Simulation summary

monoclinic VPt$_{4}$Pd$_{2}$ (1 1 0) (C2/m), 7.0 Å film by hybrid DFT (HSE06) → work function Φ 5.09 eV
Sc3Mo4 (I4/mmm), (101) surface, 9.4 Å film by DFT (r2SCAN) → work function Φ 3.59 eV
BiSbSe$_{3}$, atomically thin sheet by DFT (r2SCAN) (remark: doubtful) → reciprocal of the direction-averaged inverse hole effective mass 0.891 mₑ
Ti8Cd2CuAg (Pmm2) by HISS (remark: doubtful: it includes the strain energy of another functional's geometry) → ΔH$_{mix}$ relative to Ti$_{4}$CdAg (Pmmn) and Ti$_{4}$CdCu (Pmmn) 1.406 meV atom⁻¹
cubic Sc$_{2}$IrCu (Fm$\bar{3}$m), neutral $\mathrm{V_{Cu}}$ center, 32-atom cell, from the pure elements by PET-OMat-S (machine-learned potential) → formation energy E$_{f}$ 0.45 eV
cubic MoO$_{2}$ (1 1 0) (Fm$\bar{3}$m), 8.7 Å film by r2SCAN+D3(BJ)-ATM → ionization energy 4.20 eV
rhombohedral Hf$_{4}$Ti$_{3}$C$_{3}$N$_{4}$ (R3m) by PBEsol+DMFT → max. long-lived d moment (PM state) 0.162 μ_B, maximum instantaneous local moment of a d shell 1.494 μ_B
monoclinic ordered Ta$_{0.6}$Nb$_{0.4}$W (1 1 0) (P2/m), 9.5 Å film by DFT (PBEsol) → work function Φ 4.06 eV